First-principles data

According to DFT (r2SCAN), monoclinic platinum(IV) pyrophosphate (P2₁/c) (evaluated at temperature T = 300 K) has a 100 × F_cubic/F_harmonic at classical thermal displacements of 13, a percentage share of four-phonon interactions in the scattering of heat-conducting phonons of 18 and a percentage of κ_lat carried by phonon coherences of 5. According to DFT (r2SCAN), tetragonal C3A (I4/mmm) (evaluated at temperature T = 600 K) has a 100 × F_cubic/F_harmonic at classical thermal displacements of 18, a percentage share of four-phonon interactions in the scattering of heat-conducting phonons of 20 and a percentage of κ_lat carried by phonon coherences of 26.